transition-state theory on rev-vdW-DF2//r2SCAN+rVV10 (no better than guessing on published processes) run on bare Ru(0001) versus amorphous SiO2 with 4.1 OH per nm², initial uptake of pentakis(dimethylamido)tantalum after the inhibitor (dimethylamino)trimethylsilane (100 Pa; a full layer wherever it stays), precursor at 10 Pa (remark: this method missed its lab check on sticking probabilities; first steps on ideal surfaces, not a film's selectivity; one patch of a glass that a learned potential made; the slab has a lower form; this approach missed its lab check on selectivity; uptake on Ru(0001) may be too high; uptake on SiO2 may be too high) finished: log10 of the Ru(0001)/SiO2 uptake rate ratio at 150 °C = 31.0, log10 of the Ru(0001)/SiO2 uptake rate ratio at 250 °C = 24.7